DFT results

## La$_{4}$SeO (Cm, No. 8)
SCAN+rVV10 results
density of states N(E) averaged over approximately E$_{F}$ ± 0.4 eV: 1.051 states/eV per atom

## RuPtNiAl$_{3}$ (P4mm, No. 99)
DFT (PBEsol) results
density of states N(E) averaged over approximately E$_{F}$ ± 0.4 eV: 0.320 states/eV per atom